DFT results

Ag1 Br4 Te1 [Cccm, #66] was studied in r²SCAN+rVV10, where its total DOS at the Fermi energy calculated with SOC equals 0.16 per eV per atom.
Au2 Rh1 Sc1 [I-4m2, #119] was studied in r2SCAN, where its total DOS at the Fermi energy calculated with SOC equals 0.41 per eV per atom.